Na3Sr3Sb2Bi in P-62m by DFT (r2SCAN) → electron effective mass 0.15 m0
Nb2CSSe, neutral niobium vacancy (6-fold site) in a sheet, 35-atom simulation cell by DFT (LDA) → mean density of states in a window of roughly ±0.4 eV centred on EF 0.322 states/eV per atom